monoclinic Pb4 S2 Se3 Sn2 Te1 (space group C2)
functional: PET-OMat-S (machine-learned potential)
highest zone-centre vibration of the computed cell: 171.0 cm⁻¹